First-principles data

6-atom magnesium nucleus on the clean TaC(100) surface, unreacted with the surface by DFT (PBEsol) (remark: the same calculation in r2SCAN+rVV10 missed its lab check; a larger cell may hold a lower, longer shape) -> total energy difference, heaped or upright configuration minus flat-lying configuration 1.28 eV
bilayer of ZrSSe (S-Zr-Se from the bottom) on ZrSSe (Se-Zr-S from the bottom) in AcB BcA stacking, site letters run upward through the stack, cations lowercase and anions uppercase by rev-vdW-DF2 (remark: not checked against measurements; sensitive to the choice of valence shells) -> energy relative to AcB CaB stacking 60.22 meV per unit cell, vertical distance between the nearest atomic planes of adjacent layers 3.449 Å